Computed values

scalar-relativistic LDA run on boron–iodine neutral-atom pair in isolation, lowest-energy state found, classical scattering from the repulsive branch, as a function of c.m. collision energy (remark: not checked against measurements) finished: momentum-transfer cross section (at 100 eV) = 2.90 Å², momentum-transfer cross section (at 300 eV) = 1.58 Å², momentum-transfer cross section (at 1000 eV) = 0.720 Å², momentum-transfer cross section (at 3000 eV) = 0.301 Å²